r2SCAN+rVV10 run on PtNiCu3 (space group Imm2), (010) surface, 5.3 Å film finished: density of states within about 0.2 eV of the Fermi level = 0.684 states/eV per atom, spin polarisation near the Fermi level = -26.85 %, largest spin moment on one atom = 0.831 μB